Nb substituting for Al at the Σ3 (111)[1-10] symmetric tilt grain boundary in CsCl-type RhAl, substituting on the most compressed Al site, one solute atom per 0.61 nm² by r²SCAN (remark: not checked against measurements) -> solute binding energy relative to a substitutional site in bulk RhAl, negative if bound -0.42 eV